DFT results

r2SCAN run on ScIn2BN4 (C2/m) finished: ρ_calc = 6.467 g/cc, average distance from each atom to its closest neighbor = 2.053 angstrom, a-axis length = 10.49 angstrom, unit-cell parameter b = 2.973 angstrom, cell parameter along the c axis = 5.671 angstrom, lattice angle β of the conventional cell = 97.45 degrees
r2SCAN run on tetragonal BaLa2ZnTe5 (I4/mcm) finished: ρ_calc = 6.143 g/cc, average distance from each atom to its closest neighbor = 2.941 angstrom, a-axis length = 8.859 angstrom, cell parameter along the c axis = 15.41 angstrom, avg. 1NN shell distance (Te site) = 2.970 angstrom
r2SCAN run on cubic InNiSn (F-43m) finished: ρ_calc = 8.253 g/cc, average distance from each atom to its closest neighbor = 2.673 angstrom, a-axis length = 6.173 angstrom, ⟨d⟩ from the Sn site to its 4 NNs = 2.673 angstrom
r2SCAN run on tetragonal Cu2TlAlS4 (I-4) finished: ρ_calc = 4.994 g/cc, average distance from each atom to its closest neighbor = 2.322 angstrom, a-axis length = 5.451 angstrom, cell parameter along the c axis = 10.89 angstrom, S–neighbour distance averaged over the 4 closest atoms = 2.366 angstrom
r2SCAN run on Y6NiPdAg4 (C2/m) finished: ρ_calc = 6.915 g/cc, average distance from each atom to its closest neighbor = 3.041 angstrom, a-axis length = 15.14 angstrom, unit-cell parameter b = 5.027 angstrom, cell parameter along the c axis = 8.719 angstrom, lattice angle β of the conventional cell = 125.1 degrees
PBEsol run on monoclinic Cu2AuAg6Sn3 (C2/m) finished: ρ_calc = 10.61 g/cc, average distance from each atom to its closest neighbor = 2.839 angstrom, a-axis length = 10.18 angstrom, unit-cell parameter b = 5.734 angstrom, cell parameter along the c axis = 7.124 angstrom, lattice angle β of the conventional cell = 92.40 degrees
r2SCAN run on orthorhombic Rh2Zr3Cd (Fmmm) finished: ρ_calc = 7.655 g/cc, average distance from each atom to its closest neighbor = 2.750 angstrom, a-axis length = 6.156 angstrom, unit-cell parameter b = 9.082 angstrom, cell parameter along the c axis = 9.185 angstrom, ⟨d⟩ from the Zr site to its 10 NNs = 3.007 angstrom
PBEsol run on ZrFe2Si2 (I4/mmm) finished: ρ_calc = 6.419 g/cc, average distance from each atom to its closest neighbor = 2.357 angstrom, a-axis length = 3.803 angstrom, cell parameter along the c axis = 9.269 angstrom, ⟨d⟩ from the Zr site to its 18 NNs = 3.022 angstrom
r2SCAN run on rhombohedral Cu3In2Te2 (R-3m) finished: ρ_calc = 7.133 g/cc, average distance from each atom to its closest neighbor = 2.645 angstrom, a-axis length = 5.920 angstrom, cell parameter along the c axis = 15.54 angstrom, ⟨d⟩ from the Cu site to its 10 NNs = 2.895 angstrom
r2SCAN run on W (Pm-3n), -1.5% biaxial strain in the (001) plane finished: ρ_calc = 19.36 g/cc, average distance from each atom to its closest neighbor = 2.576 angstrom, minimum first-shell distance around W = 2.488 angstrom, distance from W to its farthest first-shell neighbor = 3.095 angstrom, strain perpendicular to the (001) plane = 0.744 % [measured: unstrained W (β (A15, Cr3Si type), Pm-3n): density = 19.1 g/cm³ (pycnometric)]
r2SCAN run on ZrTaHf2 (Fm-3m) finished: ρ_calc = 12.44 g/cc, average distance from each atom to its closest neighbor = 3.010 angstrom, a-axis length = 6.952 angstrom, ⟨d⟩ from the Hf site to its 8 NNs = 3.010 angstrom
r2SCAN run on tetragonal CuScSiTe4 (I-4) finished: ρ_calc = 4.728 g/cc, average distance from each atom to its closest neighbor = 2.580 angstrom, a-axis length = 6.399 angstrom, cell parameter along the c axis = 11.10 angstrom, ⟨d⟩ from the Sc site to its 4 NNs = 2.814 angstrom
r2SCAN+D3(BJ) run on triclinic As5P3 (P1) finished: ρ_calc = 4.425 g/cc, average distance from each atom to its closest neighbor = 2.363 angstrom, a-axis length = 5.739 angstrom, unit-cell parameter b = 5.763 angstrom, cell parameter along the c axis = 5.763 angstrom, P–neighbour distance averaged over the 3 closest atoms = 2.357 angstrom
PBEsol run on rhombohedral HfNbSiN (R3m) finished: ρ_calc = 9.163 g/cc, average distance from each atom to its closest neighbor = 2.311 angstrom, a-axis length = 3.230 angstrom, cell parameter along the c axis = 18.87 angstrom, ⟨d⟩ from the Si site to its 6 NNs = 2.727 angstrom
r2SCAN run on Ag3NbSeTe3 (R3m) finished: ρ_calc = 5.654 g/cc, average distance from each atom to its closest neighbor = 2.617 angstrom, a-axis length = 8.867 angstrom, cell parameter along the c axis = 11.37 angstrom, ⟨d⟩ from the Ag site to its 6 NNs = 2.878 angstrom
r2SCAN run on tetragonal NiAu (P4/nmm), 8 GPa finished: ρ_calc = 15.74 g/cc, average distance from each atom to its closest neighbor = 2.490 angstrom, minimum first-shell distance around Ni = 2.358 angstrom, ΔV/V = -4.327 %
r2SCAN run on KTaN2 (I-42d) finished: ρ_calc = 5.590 g/cc, average distance from each atom to its closest neighbor = 2.175 angstrom, a-axis length = 5.840 angstrom, cell parameter along the c axis = 8.641 angstrom, ⟨d⟩ from the K site to its 4 NNs = 2.890 angstrom
r2SCAN run on tetragonal Hf2WAg (P4/mmm) finished: ρ_calc = 14.11 g/cc, average distance from each atom to its closest neighbor = 2.878 angstrom, a-axis length = 3.349 angstrom, cell parameter along the c axis = 6.806 angstrom, ⟨d⟩ from the W site to its 8 NNs = 2.839 angstrom
HSE06 run on tetragonal Ga4CO4 (I-4) finished: ρ_calc = 5.035 g/cc, average distance from each atom to its closest neighbor = 1.885 angstrom, a-axis length = 7.094 angstrom, cell parameter along the c axis = 4.651 angstrom, ⟨d⟩ from the Ga site to its 4 NNs = 1.911 angstrom
r2SCAN run on trigonal SnHg2ZnTe4 (P3m1) finished: ρ_calc = 6.341 g/cc, average distance from each atom to its closest neighbor = 2.797 angstrom, a-axis length = 4.517 angstrom, cell parameter along the c axis = 16.24 angstrom, ⟨d⟩ from the Sn site to its 4 NNs = 3.127 angstrom
PBEsol run on triclinic Mg4ZnCdSe6 (P1) finished: ρ_calc = 4.016 g/cc, average distance from each atom to its closest neighbor = 2.519 angstrom, a-axis length = 7.234 angstrom, unit-cell parameter b = 7.236 angstrom, cell parameter along the c axis = 7.244 angstrom, Cd–neighbour distance averaged over the 4 closest atoms = 2.624 angstrom
r2SCAN run on rhombohedral RbScC2O6 (R-3) finished: ρ_calc = 3.065 g/cc, average distance from each atom to its closest neighbor = 1.528 angstrom, a-axis length = 5.099 angstrom, cell parameter along the c axis = 18.08 angstrom, ⟨d⟩ from the Sc site to its 6 NNs = 2.089 angstrom
r2SCAN run on trigonal InSiO3 (P-31m) finished: ρ_calc = 4.696 g/cc, average distance from each atom to its closest neighbor = 1.763 angstrom, a-axis length = 5.198 angstrom, cell parameter along the c axis = 5.769 angstrom, Si–neighbour distance averaged over the 3 closest atoms = 1.661 angstrom
PBEsol run on monoclinic ordered Sr2Sn0.5Ge0.5O4 (C2/m) finished: ρ_calc = 5.783 g/cc, average distance from each atom to its closest neighbor = 2.081 angstrom, a-axis length = 12.42 angstrom, unit-cell parameter b = 5.567 angstrom, cell parameter along the c axis = 5.564 angstrom, lattice angle β of the conventional cell = 90.00 degrees